Simulation summary

RPBE//rev-vdW-DF2 gives NO/Ru(0001) with 1.3 preadsorbed C6H5C2H5 per nm² (1.59 nm² cell, PhEt: ethylbenzene) (remark: the same calculation in rev-vdW-DF2 missed its lab check on clean surfaces; the clean surface's cell may differ in width) a change in adsorption energy from the clean surface (positive if weaker) of 0.14 eV.